DFT results

| crystal | case | method | remark | result |
|---|---|---|---|---|
| amorphous Ga2O3 | H atom (neighbours Ga at 1.52 Å (which has 4 O); nearest O at 2.35 and 2.52 Å) at an O vacancy holding one H (charge 0; as H on metal; the missing O was bonded to 3 Ga; nearest metals Ga at 1.8 Å, Ga at 1.8 Å, Ga at 2.5 Å, Ga at 3.1 Å and Ga at 3.4 Å) | r2SCAN meta-GGA | not checked against measurements; a learned potential made the glass; this form is never the stable one in HSE06 | isotropic hyperfine coupling a_iso(¹H) 32.3 MHz; principal value of A(¹H) with the smallest magnitude 30.1 MHz; principal hyperfine parameter Aii of ¹H (second largest in magnitude) 31.0 MHz; A_max(¹H) (hyperfine principal value of largest magnitude) 35.8 MHz |
| amorphous InGaZnO₄ | H that isn't a hydroxyl's at an O vacancy holding two H (charge +1; with a neutral H atom or a hole on O) | HSE06 on r²SCAN geometries | not checked against measurements; a learned potential made the glass; such forms are almost never the stable ones; some sites aren't minima in HSE06; most sites ionize in HSE06 | isotropic part of the hydrogen-1 hyperfine tensor averaged over 10 sites 525 MHz; lowest of 10 site values of the isotropic ¹H hyperfine parameter 5 MHz; highest ¹H isotropic hyperfine coupling A_iso among 10 sites 949 MHz; 1σ dispersion in the isotropic part of the ¹H hyperfine tensor over 10 sites 352 MHz; isotropic ¹H hyperfine coupling (mean over the 4 sites where it's bonded to 1 In and 1 Zn) 557 MHz; isotropic ¹H hyperfine coupling (mean over the 4 sites where it's bonded to 2 Zn) 567 MHz |
| non-crystalline Ga-Zn oxide of metal composition Ga:Zn = 1:5 | H that isn't a hydroxyl's at an O vacancy holding one H (charge 0; with one electron trapped on metals) | LAK on r²SCAN geometries | not checked against measurements; a learned potential made the glass; such forms are almost never the stable ones; some sites may ionize in a larger cell; some sites aren't minima in HSE06 | isotropic part of the hydrogen-1 hyperfine tensor averaged over 11 sites 52 MHz; lowest of 11 site values of the isotropic ¹H hyperfine parameter 5 MHz; highest ¹H isotropic hyperfine coupling A_iso among 11 sites 201 MHz; 1σ dispersion in the isotropic part of the ¹H hyperfine tensor over 11 sites 56 MHz |
| non-crystalline Ga-Zn oxide of metal composition Ga:Zn = 5:1 | H atom (neighbours Zn at 1.93 Å (which has 4 O), Ga at 2.16 Å (4 O); nearest O at 2.29 and 2.40 Å) with the most spin in its sphere at interstitial H (charge 0; as H on metal; nearest metals Zn at 1.9 Å, Ga at 2.2 Å, Ga at 2.8 Å, Ga at 2.9 Å and Ga at 3.0 Å) | HSE06 on r²SCAN geometries | a learned potential made the glass; this form is never the stable one in HSE06 | isotropic hyperfine coupling a_iso(¹H) 1204 MHz; principal value of A(¹H) with the smallest magnitude 1199 MHz; principal hyperfine parameter Aii of ¹H (second largest in magnitude) 1203 MHz; A_max(¹H) (hyperfine principal value of largest magnitude) 1210 MHz |
| amorphous In-Ga-Zn-O (In:Ga:Zn = 1:3:6) | H atom (neighbours Zn at 1.72 Å (which has 3 O), Zn at 1.76 Å (3 O); nearest O at 2.48 and 2.79 Å) at an O vacancy holding two H (charge +1; as two H on metals; the missing O was bonded to 4 Zn; nearest metals Zn at 1.8 Å, Zn at 2.1 Å, Zn at 2.5 Å, Zn at 2.8 Å and Ga at 3.4 Å) | r2SCAN meta-GGA | a learned potential made the glass; the structure isn't a minimum in HSE06; this form is never the stable one in HSE06 | isotropic hyperfine coupling a_iso(¹H) 312 MHz; principal value of A(¹H) with the smallest magnitude 310 MHz; principal hyperfine parameter Aii of ¹H (second largest in magnitude) 312 MHz; A_max(¹H) (hyperfine principal value of largest magnitude) 313 MHz |
| non-crystalline Ga-Zn oxide of metal composition Ga:Zn = 2:1 | H atom (neighbours Ga at 1.60 Å (which has 3 O), Zn at 1.92 Å (3 O); nearest O at 2.68 and 2.74 Å) at an O vacancy holding two H (charge +1; as two H on metals; the missing O was bonded to 2 Ga and 2 Zn; nearest metals Ga at 2.2 Å, Zn at 2.4 Å, Ga at 2.4 Å, Zn at 2.6 Å and Ga at 3.6 Å) | HSE06 on r²SCAN geometries | a learned potential made the glass; this form is never the stable one in HSE06 | isotropic hyperfine coupling a_iso(¹H) 0.1 MHz; principal value of A(¹H) with the smallest magnitude -1.2 MHz; principal hyperfine parameter Aii of ¹H (second largest in magnitude) -1.5 MHz; A_max(¹H) (hyperfine principal value of largest magnitude) 2.9 MHz |